Simulation summary

SiH3SiHSiH3(ads) on (Ni,Si)-terminated NiSi(111) (Si precoverage = 2.6 atoms/nm²), periodic surface cell of 1.16 square nanometres
functional: rev-vdW-DF2
remark: this method missed its lab check on clean surfaces
formation energy (against SiH4(g) and H2(g)): -0.86 eV
change in adsorption energy from the clean surface (positive if weaker): 0.31 eV

CCCHO/Mo(321) adsorption system
functional: optB88-vdW//rev-vdW-DF2
remark: the same calculation in rev-vdW-DF2 missed its lab check
formation energy (against CH4(g), H2O(g) and H2(g)): 1.97 eV

adsorbed C atom on C-precovered Rh(111), precoverage 4.0 × 10¹⁴ cm⁻², periodic surface cell of 1.01 square nanometres
functional: optB88-vdW//rev-vdW-DF2
remark: the same calculation in rev-vdW-DF2 missed its lab check on clean surfaces
formation energy (against CH4(g) and H2(g)): 2.08 eV
change in adsorption energy from the clean surface (positive if weaker): 0.61 eV

acac adsorbed on Cu(111), acac: acetylacetonate
functional: optB88-vdW//rev-vdW-DF2
remark: the same calculation in rev-vdW-DF2 missed its lab check
formation energy (against CH4(g), H2O(g) and H2(g)): 4.75 eV

CN adsorbed on Si-terminated MnP-type RhSi(011) (axes b < a < c)
functional: rev-vdW-DF2
remark: this method missed its lab check
formation energy (against CH4(g), NH3(g) and H2(g)): 2.50 eV

O interstitial in amorphous InGaZnO4 (cooling rate 3 K/ps), site hosting a peroxide anion at net defect charge 0, cation–O distances 2.02 Å (Ga) and 2.22 Å (In) for one atom, 2.16 and 2.24 Å (both In) for the other, electron chemical potential at the CBM, ½O2 reference state
functional: HISS
remark: a learned potential made the glass; not checked against measurements, and a related check on crystals missed; one site in one model
formation energy (charge 0): 1.26 eV
formation energy (charge -2): -1.49 eV

SiI2N(CH3)2/C54-TiSi2(111) (Si-terminated)
functional: rev-vdW-DF2
remark: this method missed its lab check
formation energy (against CH4(g), NH3(g), SiH4(g), HI(g) and H2(g)): -1.55 eV

WHCp adsorbed on W(110)
functional: rev-vdW-DF2
remark: this method missed its lab check
formation energy (against W(s), CH4(g) and H2(g)): 3.92 eV

an O vacancy near the interface of SiO2 on Si0.75Ge0.25(001) strained to Si, 3.0 Å into the amorphous SiO2 from interface 2, at a site bonded to 2 Si, Fermi level at the VBM of Si0.75Ge0.25, against O2 molecules
functional: r²SCAN
remark: one site in one model; not checked against measurements
formation energy (charge 0): 6.23 eV

substitutional Cl at the O site in a-InGaZnO with In:Ga:Zn = 1:3:2, O site with bonds to Ga (1.84, 1.85 Å) and Zn (1.99 Å) before defect formation, εF at the CBM, μ = ½E(Cl2) and ½E(O2)
functional: HISS
remark: a learned potential made the glass; not checked against measurements; one site in one model
formation energy (charge +1): 3.10 eV

CCF3 adsorbed on Ir(111)
functional: optB88-vdW//rev-vdW-DF2
remark: the same calculation in rev-vdW-DF2 missed its lab check
formation energy (against CH4(g), HF(g) and H2(g)): 2.72 eV

interstitial oxygen in amorphous In2O3, at a site where it rests at charge 0 as a peroxide ion, with O bonded to In at 2.24 Å, In at 2.37 Å, In at 2.47 Å, and O bonded to In at 2.28 Å, In at 2.29 Å, In at 2.31 Å, Fermi level at the conduction band minimum, against ½O2
functional: HISS
remark: a learned potential made the glass; not checked against measurements, and a related check on crystals missed; one site in one model
formation energy (charge 0): 0.51 eV
formation energy (charge -2): -1.14 eV

CNC(CH3)NC/Co(0001) adsorption system
functional: RPBE//rev-vdW-DF2
remark: the same calculation in rev-vdW-DF2 missed its lab check
formation energy (against CH4(g), NH3(g) and H2(g)): 6.91 eV

RuO(chd) adsorbed on Ru(10-15), chd: 1,3-cyclohexadiene
functional: optB88-vdW//rev-vdW-DF2
remark: the same calculation in rev-vdW-DF2 missed its lab check
formation energy (against Ru(s), CH4(g), H2O(g) and H2(g)): 3.67 eV

Co(CO)2(NO) on the Co/Si-terminated (110) surface of CoSi2
functional: rev-vdW-DF2
remark: this method missed its lab check
formation energy (against Co(s), CH4(g), H2O(g), NH3(g) and H2(g)): 4.62 eV

N on O's site in amorphous In-Ga oxide (In:Ga = 1:2), at an O site originally bonded to Ga at 1.85 Å, In at 2.12 Å, In at 2.19 Å, Ga at 2.21 Å, Fermi level at the conduction band minimum, against ½N2 and ½O2
functional: HISS
remark: a learned potential made the glass; not checked against measurements, and a related check on crystals missed; one site in one model
formation energy (charge +1): 6.39 eV
formation energy (charge -1): 2.51 eV

Me-amd adsorbed on Al/Co-terminated CoAl(110), Me-amd: N,N'-dimethylacetamidinate
functional: r2SCAN+rVV10//rev-vdW-DF2
remark: the same calculation in rev-vdW-DF2 missed its lab check; the slab's lower magnetic state isn't used
formation energy (against CH4(g), NH3(g) and H2(g)): 3.19 eV

interstitial O2 in amorphous Ga-Zn-O (Ga:Zn = 1:1), next to a void, where at charge 0 it settles as triplet-state O2, both O atoms lacking metal bonds, Fermi level at the bottom of the conduction band, O2 gas as the reference state
functional: HSE06
remark: a learned potential made the glass; not checked against measurements, and a related check on crystals missed; without dispersion; one site in one model
formation energy (charge 0): 1.15 eV
formation energy (charge -1): 0.46 eV

atomic Si adsorbed on Si-terminated NiSi2(111)
functional: r2SCAN+rVV10//rev-vdW-DF2
remark: the same calculation in rev-vdW-DF2 missed its lab check
formation energy (against SiH4(g) and H2(g)): 0.02 eV

N on O's site in amorphous In-Ga oxide (In:Ga = 3:1), mean over sites, Fermi level at the conduction band minimum, against ½N2 and ½O2
functional: HISS
remark: a learned potential made the glass; not checked against measurements, and a related check on crystals missed
formation energy (charge +1): 5.67 eV
formation energy (charge -1): 3.90 eV

MoSi2 (space group I4/mmm, tetragonal), neutral Mo vacancy defect, chemical potentials bounded by the elemental phases or spontaneous vacancy formation, competing compounds not considered
functional: r²SCAN
remark: not checked against measurements; may not be converged with the cell's size
formation energy (Mo-rich): 3.99 eV
formation energy (Si-rich): 2.58 eV

BN adsorbed on the (110) facet of Al3Ti with Al as the terminating layer
functional: rev-vdW-DF2
remark: this method missed its lab check
formation energy (against BH3(g), NH3(g) and H2(g)): -1.05 eV

fluorine interstitial (F_i) in amorphous Ga-Zn oxide with Ga:Zn = 2:1, site where it relaxes to a fluoride ion in the -1 charge state, d(F–Ga) = 1.99 Å, d(F–Zn) = 2.07, 2.40 Å, EF = EC, μ_F = ½E(F2)
functional: HISS
remark: a learned potential made the glass; not checked against measurements; one site in one model
formation energy (charge -1): -4.24 eV

Al(CH3)3I adsorbate on the aluminum-terminated (001) face of θ-CuAl2
functional: r2SCAN+rVV10//rev-vdW-DF2
remark: the same calculation in rev-vdW-DF2 missed its lab check; some starts fell apart, so it may be short-lived
formation energy (against Al(s), CH4(g), HI(g) and H2(g)): -0.43 eV